At the DFT (r2SCAN) level, an O atom (bonded to 2 In and 1 Ga; to 3 In and 1 Ga without the defect; 2.19 Å from the defect) at an O vacancy (charge 0; the missing O was bonded to 2 In and 1 Ga; nearest metals Ga at 1.1 Å, In at 2.0 Å, In at 3.0 Å, Zn at 3.2 Å and In at 3.6 Å) in InGaZnO4 quenched into the amorphous state at 270 K ps⁻¹ (remark: such values missed their lab check; a learned potential made the glass; includes a lasting rearrangement of the glass) shows a C_Q(¹⁷O) of 4.70 MHz and a ηQ of 0.31.